{"compound": "Sr2FeO3", "space_group": "Immm", "method": "r2SCAN+rVV10", "maximum atom-resolved spin moment [μB]": 3.468, "measured": "Sr2FeO3 (phase not stated): ordered moment = 3.1 μB (for Fe)"}
{"compound": "PrTlMo2O8", "space_group": "P4/nnc", "method": "Hartree-Fock", "maximum atom-resolved spin moment [μB]": 0.996}
{"compound": "Ag2Te3Mo3O16", "space_group": "C2", "system": "neutral O vacancy (site 6 of 8), 24-atom cell", "method": "DFT-PBEsol", "remark": "doubtful: differences from other cells or methods may come from unequal k-meshes, smearings or other settings", "maximum atom-resolved spin moment [μB]": 0.465}
{"compound": "CaInVF6", "space_group": "P312", "method": "DFT (r2SCAN)", "maximum atom-resolved spin moment [μB]": 1.852}
{"compound": "NaTl2CrCl6", "space_group": "P-3m1", "system": "(11-20) slab, 6.9 Å thick", "method": "DFT-PBEsol", "maximum atom-resolved spin moment [μB]": 2.703}
{"compound": "manganese gallate", "space_group": "C2/m", "method": "vdW-DF-cx", "remark": "not the ground state", "maximum atom-resolved spin moment [μB]": 4.516, "measured": "MnGa2O4 (cubic, Fd-3m): ordered moment = 3.6 μB (for Mn, 4.2 K)"}
{"compound": "Ca3Mn2O7", "space_group": "Cmc21", "method": "DFT (LDA)", "remark": "not the ground state", "maximum atom-resolved spin moment [μB]": 2.559}
{"compound": "strontium iron niobate", "space_group": "Fm-3m", "method": "TASK", "remark": "not the ground state", "maximum atom-resolved spin moment [μB]": 4.243}
{"compound": "Na2Mn3Cl8", "space_group": "R-3m", "system": "F substituting for Cl (3-fold site), 1 in 16", "method": "DFT-PBEsol", "remark": "doubtful", "maximum atom-resolved spin moment [μB]": 4.131}
{"compound": "barium thiosilicate", "space_group": "P21/m", "system": "Ga_Si defect, 1 out of 4", "method": "DFT (r2SCAN)", "maximum atom-resolved spin moment [μB]": 0.224}
{"compound": "Rb4MnBr6", "space_group": "R-3c", "method": "TASK", "maximum atom-resolved spin moment [μB]": 4.635}
{"compound": "iron tetranitride", "space_group": "P-1", "method": "hybrid DFT (HSE06)", "maximum atom-resolved spin moment [μB]": 0.001}